In9Ni4Gd11 [Cmmm], 155Gd Mössbauer spectroscopy | DFT (r2SCAN) | mean isomer shift δ with respect to a source in SmPd3: 0.34 mm/s